Simulation summary

compound	case	method	remark	result
methyl-terminated amorphous SiO₂ with residual OH (2.8 Si-CH₃ and 1.4 OH per nm²), a model of SiOCH	reaction O-H* + BuCHCH2 → O-(BuCHCH2·H)* (BuCHCH2 = 1-hexene), lateral cell area: 1.45 nm²	rev-vdW-DF2//r²SCAN+rVV10	r2SCAN+rVV10 missed its lab check on barriers; one patch of a glass that a learned potential made; the slab may have a lower form	reaction barrier from the adsorbed state 1.76 eV; transition-state energy relative to the separated reactants 1.12 eV
H-Si(111) surface with each top Si atom singly terminated	etch step (*Si)SiHF2 + H2O(g) → *SiH + SiHF2(OH)(g) (H2O breaking the last Si-Si back bond), periodic slab with a lateral area of 1.15 nm²	HSE06-D3(BJ)//r²SCAN+rVV10 with a ωB97M-V cluster correction	r2SCAN+rVV10 missed its lab check on barriers	activation energy E_a with respect to the adsorbed reactant state 1.37 eV; transition-state energy relative to the separated reactants 1.17 eV; reverse activation energy relative to the adsorbed products 2.37 eV; overall energy barrier (largest increase from any state to a subsequent one, including desorption) 1.37 eV